Simulation summary

Compound & Symmetry & Method & Energy separation between the two highest valence bands [eV] \\
\hline
Li2PHSe4 & Pmn21 & r2SCAN & 0.25 \\
LiAgZrSe$_3$ & #11 & r2SCAN & 0.02 \\
ascharite (Mg$_2$[B$_2$O$_4$(OH)](OH)) & - & r2SCAN & 0.00 \\
NaTlTiO$_3$ & #15 & r2SCAN & 0.03 \\
K$_2$Mo$_2$O$_5$(SeO$_3$)$_2$ & #62 & r2SCAN & 0.00 \\
ErAl3C3 & P63/mmc & r2SCAN & 0.20 \\
barium hexafluorostannate & #225 & r2SCAN & 0.00 \\
ordered ZnTe$_{0.2}$Se$_{0.8}$ & #119 & r2SCAN & 0.00 \\
ordered BeTe$_{0.6}$Se$_{0.4}$ & #119 & r2SCAN & 0.00 \\
Cs$_2$Ag$_3$Br$_5$ & #12 & r²SCAN+rVV10 & 0.09 \\
Sr2ZnTeS5 & Cmc21 & r2SCAN & 0.38 \\
Rb2NaScBr6 & I4/m & r²SCAN+rVV10 & 0.00 \\
TlTiVO$_6$ & #102 & r2SCAN & 0.27 \\
Ge$_2$SiF$_8$ & #12 & r²SCAN+rVV10 & 0.51 \\
C$_{12}$H$_9$NO$_4$ & #2 & r²SCAN+rVV10 & 0.00 \\
Cs2KGaI4 & P2/m & r²SCAN+rVV10 & 0.77 \\